First-principles data

Within SevenNet-l3i5 (machine-learned potential), monoclinic ordered Mg$_{0.4}$Cd$_{0.2}$Hg$_{0.2}$Zn$_{0.2}$S in Cm is found to have a formation energy per atom of -0.9 eV per atom.
rhombohedral Mg$_2$SrP$_2$O$_8$ in R$\bar{3}$ (at the lattice parameters of BaMg$_2$P$_2$O$_8$) was studied in B3LYP, where its theoretical energy band gap equals 7.4 eV.
Within DFT-PBEsol, tetragonal AgCuBeGeSe$_4$ in I$\bar{4}$ is found to have an incompressibility of 67 GPa.
trigonal WMoZrO$_8$ in P3m1 was studied in r²SCAN+D3(BJ) (remark: doubtful: the cell and its end members may not have kept one structure), where its ΔH$_{mix}$ relative to ZrMo$_2$O$_8$ (P$\bar{3}$m1) and ZrW$_2$O$_8$ (P$\bar{3}$m1) equals 0.239 meV atom⁻¹.